Calculated properties

hybrid DFT (HSE06) run on B6C (No. 166) finished: electronic DOS in a window of about ±0.4 eV centered on the Fermi energy = 0.093 states/eV per atom
optB86b-vdW run on chalcopyrite AgAlSe2 (I-42d), Ge substituting for Al, 1 in 10 finished: net spin magnetisation per cell = 0.925 Bohr magnetons, maximum local spin moment = 0.131 Bohr magnetons
DFT (r2SCAN) run on In2Al4N3P3 (No. 8), Se dopant on a P site (next to 2 Al and 2 In), with 16.7% selenium finished: lattice parameter a = 18.57 Å, unit-cell edge length b = 3.544 Å, unit-cell parameter c = 6.131 Å, average distance from the dopant site to its 4 nearest neighbors = 2.482 Å, per-atom volume change ΔV/V_0 = 1.510 %
EAM (force field) run on TaMo10 (C2/m) (remark: without LO-TO splitting) finished: ω_max(Γ) = 271 cm-1
DFT-PBEsol run on TiAl2 intermetallic (No. 139), Hg dopant on an Al site, site fraction 1/18 finished: electronic DOS in a window of about ±0.4 eV centered on the Fermi energy = 0.652 states/eV per atom
MACE-MPA-0 (machine-learned potential) run on ordered CuAlSe0.5Te1.5 (No. 8) finished: formation enthalpy = -0.39 eV/atom
r²SCAN+D3(BJ)-ATM run on roterbärite (CuPdBiSe3) finished: calculated band gap E_g = 0.50 eV
SevenNet-0 (machine-learned potential) run on Na2TiF6 (P-31m) finished: G_H = 20.75 GPa, Hill-averaged Young's modulus = 53.11 GPa, stiffness matrix element C11 = 61.40 GPa, stiffness matrix element C12 = 23.54 GPa, stiffness matrix element C13 = 30.88 GPa, stiffness matrix element C33 = 70.91 GPa